DFT results

compound  space group  case  method  remark  result
AgCd2InS4  Pmn21  (110) surface, slab: large  the study of adsorption in HSE06 (starting from r2SCAN's structures)  -  adsorption energy E_ads of CO calculated with the HSE06 hybrid functional -0.21 eV
α-Ga₂O₃  -  -  r2SCAN+rVV10  -  magnetization M 0.00 μB per atom
β-tin Ge  -  no spin  DFT-r2SCAN  -  formation enthalpy 0.36 eV atom⁻¹
tetragonal Tl₂Ag₂TiS₄  P4₂/mcm  -  r2SCAN+rVV10  -  formation enthalpy -0.72 eV atom⁻¹
tohdite (Al₅O₇(OH))  -  -  DFT-HSE06  -  calculated band gap 6.95 eV
V-phase Ti₄Ni₄Si₇(312) surface  -  -  RPBE  -  RPBE adsorption energy of H -0.62 eV
orthorhombic TlCu₂O₂  Pbcm  -  DFT-r2SCAN  -  elastic shear modulus 15 GPa; E 41 GPa
orthorhombic KSn₃As₃(001) surface  Pnma  -  DFT-r2SCAN  on (001), next to K and Sn  r2SCAN E_act for surface dissociation of H₂ (gas-phase initial state) 1.469 eV; H₂ dissociation TS energy (r2SCAN) 1.47 eV